DFT results

Task: estimate the DFT (r2SCAN) result for perovskite rubidium calcium hydride.
Answer: vibrational free energy F_vib at T = 50 K 88 meV atom⁻¹, vibrational free energy F_vib at T = 100 K 85 meV atom⁻¹, vibrational free energy F_vib at T = 200 K 73 meV atom⁻¹, vibrational free energy F_vib at T = 298 K 54 meV atom⁻¹, vibrational free energy F_vib at T = 600 K -36 meV atom⁻¹ and vibrational free energy F_vib at T = 1000 K -206 meV atom⁻¹

Task: estimate the DFT (r2SCAN) result for Na4Ga3Ge3O12Br sodalite (T = 600 K).
Answer: lattice thermal conductivity 1.7 W/m·K, lattice thermal conductivity without isotope scattering 1.7 W/m·K, lattice thermal conductivity at a crystallite size of 100 nm 1.4 W/m·K, lattice thermal diffusivity (D_lat) 0.76 mm²/s, C_V 2.27 MJ/(m³ K) and heat-capacity-weighted anharmonic linewidth (% of frequency) 5.7

Q: What does r2SCAN with spin–orbit coupling give for holes in the valence band of wurtzite cadmium oxide (remark: The undoped crystal's own electrons and holes change the coefficient by 10 μV/K or more up to 10¹⁹ per cm³ at 300 K, up to 10²⁰ at 600 K and up to 10²⁰ at 900 K, and the second set's often at heavier doping and lower temperature too. Those values, of which some even have their sign reversed, hang on the gap, and on giving electrons and holes the same relaxation time. r2SCAN usually makes a gap too narrow. HSE06 gives these bands a gap of 1.10 eV)?
A: The Seebeck coefficient S at T = 900 K and doping concentration 1e+18 cm⁻³ is -106 uV/K, the Seebeck coefficient S at T = 900 K and doping concentration 1e+19 cm⁻³ is -81 uV/K, the Seebeck coefficient S at T = 900 K and doping concentration 1e+20 cm⁻³ is 223 uV/K and the Seebeck coefficient S at T = 900 K and doping concentration 1e+21 cm⁻³ is 202 uV/K.

Task: estimate the DFT (r2SCAN) result for Mg3Nb6O11 (P-3m1) (remark: By 300 K the gap moves by over half of itself, which is too much for a theory of second order).
Answer: temperature derivative of the energy gap at 300 K -0.22 meV/K, energy gap shift due to zero-point motion -210 meV, ΔE_g at 300 K relative to the static-lattice gap -239 meV, ΔE_g (0 K → 300 K) -29 meV and average electronic dielectric constant 6.80

Task: estimate the DFT (r2SCAN) result for Cs2Li14Pb3O14 (Immm).
Answer: root mean square displacement (RMSD) of Cs along the crystallographic a axis at 298 K 0.101 Å, u_rms(Cs) along b at 298 K 0.131 Å, Cs c-axis RMS displacement at 298 K 0.106 Å, root mean square displacement (RMSD) of Li along the crystallographic a axis at 298 K 0.101 Å, u_rms(Li) along b at 298 K 0.116 Å and Li c-axis RMS displacement at 298 K 0.111 Å

Task: estimate the r2SCAN with spin–orbit coupling result for conduction electrons in CdInSbSe (R3m) (remark: The undoped crystal's own electrons and holes change the coefficient by 10 μV/K or more up to 10¹⁸ per cm³ at 300 K, up to 10¹⁹ at 600 K and up to 10¹⁹ at 900 K, and the second set's often at heavier doping and lower temperature too. Those values hang on the gap, and on giving electrons and holes the same relaxation time. r2SCAN usually makes a gap too narrow. HSE06 gives these bands a gap of 0.18 eV).
Answer: Seebeck coefficient S at T = 300 K and doping concentration 1e+18 cm⁻³ -78 uV/K and Seebeck coefficient S at T = 300 K and doping concentration 1e+19 cm⁻³ -60 uV/K

Task: estimate the r2SCAN+U result for V2MoSiO6 (P1) (T = 600 K).
Answer: a-axis lattice thermal conductivity 5.5 W/m·K, phonon thermal conductivity along b 5.6 W/m·K and κ_ph ∥ c 6.5 W/m·K

Q: What does DFT (r2SCAN) give for sodium silicide (NaSi) (C2/c) (T = 300 K)?
A: The a-axis lattice thermal conductivity is 0.74 W/m·K, the phonon thermal conductivity along b is 0.57 W/m·K and the κ_ph ∥ c is 0.73 W/m·K.

Task: estimate the hybrid DFT (HSE06) result for GeB3 (Imma).
Answer: ion-clamped dielectric constant 9.76, refractive index n 3.12, optical anisotropy Δn 0.412, normal-incidence reflectance below the band gap 0.265 and electronic polarisability 7.56 Å³ per formula unit

Task: estimate the r2SCAN with spin–orbit coupling result for SmCuP2 (I4/mmm) (remark: The undoped crystal's own electrons and holes change the coefficient by 10 μV/K or more up to 10²¹ per cm³ at 300 K, up to 10²¹ at 600 K and up to 10²¹ at 900 K, and the second set's often at heavier doping and lower temperature too. Those values, of which some even have their sign reversed, hang on the overlap, and on giving electrons and holes the same relaxation time. r2SCAN can close a real gap. In the DFT code and without spin-orbit coupling, HSE06 gives these bands no gap).
Answer: intrinsic carrier concentration n_i at T = 300 K 2.3e+21 cm⁻³, intrinsic carrier concentration n_i at T = 600 K 2.3e+21 cm⁻³ and intrinsic carrier concentration n_i at T = 900 K 2.3e+21 cm⁻³

Task: estimate the DFT (r2SCAN) result for Ca3CrN3 (Cmcm).
Answer: highest phonon frequency ω_max 827 cm⁻¹, highest LO phonon frequency at Γ 820 cm⁻¹, average phonon frequency ⟨ω⟩ 320 cm⁻¹, θ_D (from mean phonon frequency) 614 K, maximum phonon gap width Δω_max 135 cm⁻¹ and energy of zero-point lattice vibrations 59.5 meV atom⁻¹

Task: estimate the r2SCAN+rVV10 result for CuCdAlTe3 (Cm) (remark: without LO-TO splitting).
Answer: maximum zone-center phonon frequency (no LO-TO splitting) 328 cm⁻¹